First-principles data

Within rev-vdW-DF2, outward diffusion of S at the Ni/Si-terminated NiSi(111) surface (axes b < a < c, 1.3 S atoms/nm², from its most stable site up to 2.15 Å deep to that on the surface) (remark: not checked against measurements; a whole plane shifted sideways, so it may depend on the slab's size; metastable, as a structure with a displaced host atom lies over 1 eV lower; rough, as the saddle is mainly a motion of other atoms; the saddle leads to a state with a displaced host atom) is found to have a zero-point energy (ZPE) contribution to the activation barrier of -0.02 eV and a rate prefactor ν at 300 °C of 7.2e+12 s⁻¹.